DFT results

At the optB88-vdW level, BaIn2 (P6/mmm) shows an electronic DOS in a window of about ±0.2 eV centered on the Fermi energy of 0.859 states/eV per atom and an avg. Fermi velocity v_F of 3.218 10⁵ m/s. According to PBEsol, Ga4NP2Sb (P3m1) has an electronic DOS in a window of about ±0.2 eV centered on the Fermi energy of 0.141 states/eV per atom. According to HSE06, AgCoPd2As2 (P-4m2) (constrained to the RhCoPd2As2 lattice) has an electronic DOS in a window of about ±0.2 eV centered on the Fermi energy of 0.397 states/eV per atom, a near-E_F spin polarization of -2.46 % and a maximum atom-resolved spin moment of 1.946 μ_B. According to HSE12s, TaMoSSe3 (P3m1) has an electronic DOS in a window of about ±0.2 eV centered on the Fermi energy of 0.379 states/eV per atom. At the r2SCAN level, NbMn4Cd (F-43m) (on the lattice of NbMn4In) shows an electronic DOS in a window of about ±0.2 eV centered on the Fermi energy of 0.443 states/eV per atom, a near-E_F spin polarization of 24.91 % and a maximum atom-resolved spin moment of 3.801 μ_B. At the LDA level, PtCoO2 delafossite shows an electronic DOS in a window of about ±0.2 eV centered on the Fermi energy of 0.188 states/eV per atom and an avg. Fermi velocity v_F of 5.809 10⁵ m/s. At the HSE06 level, ZrGeSb (P4/nmm) (-1% uniaxial strain along [001]) shows an electronic DOS in a window of about ±0.2 eV centered on the Fermi energy of 0.289 states/eV per atom, an E_strained − E_unstrained of 1.520 meV/atom and a uniaxial tensile stress (negative in compression) of -2.124 GPa. According to LAK, Ta3Rh5 (Cmmm) (-0.8% biaxial strain in the (001) plane) has an electronic DOS in a window of about ±0.2 eV centered on the Fermi energy of 0.649 states/eV per atom. At the SG4 level, TiZrC (R-3m) shows an electronic DOS in a window of about ±0.2 eV centered on the Fermi energy of 0.547 states/eV per atom. According to HSE06, MgPtPdSn (F-43m) has an electronic DOS in a window of about ±0.2 eV centered on the Fermi energy of 0.285 states/eV per atom, an avg. Fermi velocity v_F of 11.84 10⁵ m/s, a polycrystalline shear modulus in the Voigt-Reuss-Hill approximation of 40.12 GPa, an E_Hill of 109.6 GPa, a stiffness matrix element C11 of 159.6 GPa and a stiffness matrix element C12 of 124.9 GPa. At the r2SCAN level, La4Cd3Ga (R-3m) (on the lattice of La4Zn3Ga) shows an electronic DOS in a window of about ±0.2 eV centered on the Fermi energy of 1.125 states/eV per atom. At the HSE06 level, GeSi6C (P3m1) shows an electronic DOS in a window of about ±0.2 eV centered on the Fermi energy of 0.026 states/eV per atom. At the HISS level, A15 vanadium-gallium (sheared by +5.4% between the [110] and [001] axes) (remark: doubtful: the cells may differ in a second way, such as a distortion that only some of them made, so their differences needn't come from the stated change) shows an electronic DOS in a window of about ±0.2 eV centered on the Fermi energy of 0.719 states/eV per atom, an E_strained − E_unstrained of -13.43 meV/atom and a shearing stress (τ) of -0.602 GPa. According to LDA, TiHf2CN2 (I4mm) (on the lattice of TiNb2CN2) has an electronic DOS in a window of about ±0.2 eV centered on the Fermi energy of 0.294 states/eV per atom. At the WC level, TaNb2SiC4 (P3m1) shows an electronic DOS in a window of about ±0.2 eV centered on the Fermi energy of 0.491 states/eV per atom. According to r2SCAN-L, BaCaMg2In2 (P-3m1) has an electronic DOS in a window of about ±0.2 eV centered on the Fermi energy of 0.557 states/eV per atom. According to optB88-vdW, InB3SbAs3 (Pm) has an electronic DOS in a window of about ±0.2 eV centered on the Fermi energy of 0.043 states/eV per atom. At the HSE06 level, Ti5Mo3 (P4/mmm) shows an electronic DOS in a window of about ±0.2 eV centered on the Fermi energy of 1.054 states/eV per atom. According to rev-vdW-DF2, NbBSe (R-3m) (+0.75% uniaxial deformation along [1-100]) has an electronic DOS in a window of about ±0.2 eV centered on the Fermi energy of 0.235 states/eV per atom. According to PBEsol+D3(BJ), CaLa2Zn (P4/mmm) (remark: doubtful: it relaxed to a cell whose proportions differ from the given one's by over 8%) has an electronic DOS in a window of about ±0.2 eV centered on the Fermi energy of 0.903 states/eV per atom and an avg. Fermi velocity v_F of 2.622 10⁵ m/s. According to PBEsol, IrCu8 (I4/mmm) has an electronic DOS in a window of about ±0.2 eV centered on the Fermi energy of 0.470 states/eV per atom. At the BEEF-vdW level, RuAgO3 (Pmmm) shows an electronic DOS in a window of about ±0.2 eV centered on the Fermi energy of 0.626 states/eV per atom. At the BEEF-vdW level, NbCrCo (Imma) shows an electronic DOS in a window of about ±0.2 eV centered on the Fermi energy of 1.452 states/eV per atom. At the AM05 level, ScAl2Si2 (P-3m1) shows an electronic DOS in a window of about ±0.2 eV centered on the Fermi energy of 0.359 states/eV per atom. At the PBEsol level, VPdNi2Ge2 (P4mm) shows an electronic DOS in a window of about ±0.2 eV centered on the Fermi energy of 0.938 states/eV per atom. According to optB88-vdW, LaMgPtGe2 (I-4m2) (constrained to the SrMgPtGe2 lattice) has an electronic DOS in a window of about ±0.2 eV centered on the Fermi energy of 0.282 states/eV per atom. According to PBEsol, Pt3Zn (I4/mmm) has an electronic DOS in a window of about ±0.2 eV centered on the Fermi energy of 1.135 states/eV per atom, an avg. Fermi velocity v_F of 2.606 10⁵ m/s, a direction-averaged Drude plasma frequency of 4.541 eV, a Drude plasma frequency for light polarized in the basal plane of 4.663 eV, a direction-averaged ρλ of 9.419 10⁻¹⁶ Ω m² and a product of resistivity and electron mean free path in the ab plane of 8.102 10⁻¹⁶ Ω m². At the LDA level, TiPt5P (P4/mmm) (sheared by +1.5% between the [110] and [001] axes) shows an electronic DOS in a window of about ±0.2 eV centered on the Fermi energy of 0.617 states/eV per atom, an E_strained − E_unstrained of 0.723 meV/atom and a shearing stress (τ) of 1.043 GPa. According to r2SCAN, BaTeSe2 (P4mm) (+1% biaxial strain in the (001) plane) (remark: doubtful: the k-points may have missed a band edge, or a crossing of bands) has an electronic DOS in a window of about ±0.2 eV centered on the Fermi energy of 0.028 states/eV per atom. At the HSE06 level, Ni2Te (Cmcm) (ε_biax = +0.5% in the (010) plane) shows an electronic DOS in a window of about ±0.2 eV centered on the Fermi energy of 0.541 states/eV per atom. According to MS2, PdAuIn2 (P4/mmm) has an electronic DOS in a window of about ±0.2 eV centered on the Fermi energy of 0.282 states/eV per atom and an avg. Fermi velocity v_F of 9.996 10⁵ m/s. At the vdW-DF-C09 level, HfNiAg (I4mm) shows an electronic DOS in a window of about ±0.2 eV centered on the Fermi energy of 0.371 states/eV per atom and an avg. Fermi velocity v_F of 5.056 10⁵ m/s.